DFT results

Formula	System	Method	Remark	C_Q(¹⁷O) [MHz]
amorphous InGaZnO4	O atom (bonded to 2 In and 1 Ga; 2.26 Å from the defect) at interstitial H (charge +1; as a hydroxyl; nearest metals Ga at 2.5 Å, In at 2.7 Å, In at 2.8 Å, Ga at 3.1 Å and In at 3.1 Å)	LAK on r2SCAN geometries	such values missed their lab check; a learned potential made the glass	4.31